According to PET-OMat-S (machine-learned potential), intermetallic IrPdCuGa (space group F-43m) (remark: without LO-TO splitting) has an ω_max(Γ) of 206 cm^-1.

According to r2SCAN, intermetallic GdNi4In (space group F-43m) has a DOS near EF (about ±0.4 eV) of 0.727 states/eV per atom, a DOS spin polarization near EF of 10.78 % and a maximum local spin moment of 6.829 Bohr magnetons.

According to PET-OMAD-S (machine-learned potential), a Te dopant on an As site in MgHgSi2As4 (space group I-4) (1/20 substitution) has a substitution energy of 0.3 eV.

According to HSE06, a neutral V-on-Ni antisite in VNi2Al (space group P4/mmm) (32-atom cell, from the pure elements) (remark: doubtful: it includes the strain energy of another functional's geometry) has a formation energy E_f of 0.6 eV.

At the MEAM (force field) level, the (110) face of intermetallic PtCu (space group Pmc2_1) (t_film = 11.4 Å) shows a surface formation energy of 1.8 J m⁻².

According to r2SCAN, a neutral W-on-Mo antisite defect (site 2 of 8) in WMo9Ge4Si2 (space group P1) (32-site supercell, all Δμ = 0 relative to the elemental phases) has a formation energy E_f of 0.5 eV.

According to HSE06, the (11-20) face of ZnAlPS (space group R3m) (t_film = 5.7 Å) has a conduction band minimum below the vacuum level of 4.2 eV.

At the r2SCAN+SOC level, the (11-20) surface of LuCuSi (space group P63/mmc) (8.1 Å film) (remark: doubtful) shows a DOS near EF (about ±0.2 eV) of 0.306 states/eV per atom.